Crystal  Symmetry  Functional  Result
K2Na2OsO6  C2/m  r²SCAN  energy separation ΔE to the next valence band 0.08 eV
CaLaS2  P4/mmm, #123  r²SCAN  unscreened intraband plasma energy 4.44 eV; smallest principal Drude plasma energy ħω_p 4.16 eV; lowest-energy plasmon 1.82 eV; width Δ(ħω) of the transparency band above the plasmon 0.06 eV; percentage of solar radiation absorbed by an opaque slab 54 %; daylight transmission at 10 nm thickness 82 %
Na3Ag3CdBr8  R-3m, #166  r2SCAN+rVV10  electron band mass 0.32 m_0
Cs2PaU2S6  C2/m, #12  r2SCAN+rVV10  magnetic moment on the protactinium atom 1.01 μ_B; magnetic moment on the uranium atom 2.48 μ_B
Ta2Pd4Pt  C2/m  r²SCAN  elastic constant C46 6.7 GPa
Hf4SnGeN2  P-6m2  r²SCAN  zz component of the N electric-field-gradient tensor in its principal axis system -0.24 ×10²¹ V/m²; N quadrupolar asymmetry parameter η_Q 0.00; absolute value of eQV_zz/h at the nitrogen nucleus 0.120 MHz; frequency of the uppermost N NQR line 0.090 MHz
La7Sn3N2  Cmmm  r²SCAN  Re(ε) at 633 nm 3.1; imaginary part of the dielectric function at 633 nm 16
CaRh2Sn  Fm-3m, #225  r²SCAN  elastic constant C11 198 GPa; elastic constant C12 97.2 GPa; elastic constant C44 64.6 GPa
XeNO3F (xenon(II) fluoride nitrate)  P2_1/c, #14  r2SCAN+rVV10  zz component of the Xe electric-field-gradient tensor in its principal axis system 228 ×10²¹ V/m²; Xe quadrupolar asymmetry parameter η_Q 0.02; absolute value of eQV_zz/h at the xenon nucleus 628 MHz; frequency of the uppermost Xe NQR line 314 MHz; zz component of the N electric-field-gradient tensor in its principal axis system 1.78 ×10²¹ V/m²; N quadrupolar asymmetry parameter η_Q 0.08
SrPbHf2O6  Imm2  r2SCAN shifted to the HSE06 gap  real part of the refractive index for E ∥ a at 589 nm 2.21; refractive index at 589 nm for light polarized along b 2.23; n_c(589 nm) 2.23
BaIn2Bi2  P63/mmc  r2SCAN+rVV10  interband imaginary permittivity ε″ at 0.5 eV 4.4; interband imaginary permittivity ε″ at 0.75 eV 4.1; interband imaginary permittivity ε″ at 1 eV 5.6; interband imaginary permittivity ε″ at 1.25 eV 6.8; interband imaginary permittivity ε″ at 1.5 eV 9.0; interband imaginary permittivity ε″ at 2 eV 16
BaSrZnGa  R3m, #160  r2SCAN+rVV10  4p orbital population per Ga atom (occupied states) 3.6; centroid of the occupied Ga 4p PDOS (E_F = 0) -1.60 eV